DFT results

formula & case & theory & remark & result \\
\hline
S substituting for Al at the coincidence interface of Al3Sc(111) with Si-terminated 3C-SiC(111) & areal solute density 1/1.16 nm⁻², commensurate 4:13 surface cells, θ = 13.9°, ε(SiC) = 4.1%, 4.1% & RPBE & the same calculation in r2SCAN missed its lab check; an idealized interface, with no sites tried inside the SiC; the conductor would break within itself first; includes a transfer of charge that parted faces wouldn't have & effect of solute on work of separation, per solute atom, Rice-Wang (positive = cohesion-enhancing, negative = embrittling), SiC-side fracture surface carrying the solute -0.09 eV \\
wurtzite GaN with Li on 12.5% of the cation sites and P on 12.5% of the cation sites & stress-free, one quasi-random Ga36Li6P6N48 cell & DFT-LDA & not checked against measurements & thickness coupling coefficient kt² 0.5 % \\
gas-phase reaction Mo(N(CH3)2)4 → MoH(N(CH3)2)3 + CH3NCH2 & - & ωB97M-V//PBE0-D3(BJ) & not checked against measurements; a ground state's spin is unsure & molar reaction enthalpy at 298 K 176.1 kJ mol⁻¹ \\
amorphous multicomponent oxide with In, Ga and Zn cations in a mole ratio of 2:3:1 & metal atom (of those within 4 Å) whose 1s level changes most at interstitial H (charge +1) & LAK ΔSCF on r2SCAN geometries & not checked against measurements; a learned potential made the glass & intersite spread in the chemical shift of the Ga 2p photoelectron binding energy (1σ, restricted to the 5 sites where that atom is Ga) 0.27 eV \\
amorphous multicomponent oxide with In, Ga and Zn cations in a mole ratio of 1:1:4 & Zn atom (bonded to 4 O and 1 H; to 4 O without the defect; 1.71 Å from the defect) at an O vacancy holding one H (charge -1; as H on metal; the missing O was bonded to 4 Zn; nearest metals Zn at 1.1 Å, Zn at 1.6 Å, Zn at 2.2 Å, Zn at 3.2 Å and Zn at 3.3 Å) & r2SCAN meta-GGA & such values missed their lab check; a learned potential made the glass; metals trap two of the electrons, and in HSE06 such forms are almost never as stable as charge +1; includes a lasting rearrangement of the glass & electric quadrupole interaction constant C_Q(⁶⁷Zn) 16.7 MHz; asymmetry parameter η of the electric field gradient tensor 0.82 \\
gas-phase reaction Cu(hfac)(PEt3) → Cu(hfac) + PEt3 & hfac: hexafluoroacetylacetonato & r2SCAN-D4//PBE0-D3(BJ) & this method missed its lab check & bond dissociation enthalpy (BDE) at 298 K 231.4 kJ mol⁻¹ \\
5-atom palladium cluster on the (110) surface of tungsten & lowest-energy structure found, unreacted with the surface & r2SCAN+rVV10 & this method missed its lab check; this method wrongly makes the bulk metal magnetic & ΔE per atom relative to bulk metal -0.72 eV \\
3C-SiC & substitutional strontium impurity at the silicon site, 1 × 10^20 defects per cm^3, each with charge +2 and 2 unpaired electrons, no phonon scattering by free carriers & HSE06 (partly with r2SCAN force constants) + T-matrix and Boltzmann transport & the same calculation in r2SCAN missed its lab check on dopants that give free carriers; the defect's scattering is probably a little low; leaves out scattering by the defect's spin or reorientation; may not be converged in the phonon mesh; from a small supercell, whose images affect the defect strongly & relative decrease in lattice thermal conductivity κL at 300 K 67 %; additional thermal resistivity at 300 K 3.8 m K/kW \\